Computed values

Crystal	Symmetry	Method	Number of electrons in occupied 3d states per Cu atom	Normalized first moment of the occupied Cu 3d projected density of states about EF [eV]	Number of electrons in occupied 4d states per Ag atom	Normalized first moment of the occupied Ag 4d projected density of states about EF [eV]	Number of electrons in occupied 4s states per Ga atom	Normalized first moment of the occupied Ga 4s projected density of states about EF [eV]
orthorhombic Cu2AgGa2	Cmmm	r2SCAN	9.7	-3.63	9.8	-5.20	1.3	-6.59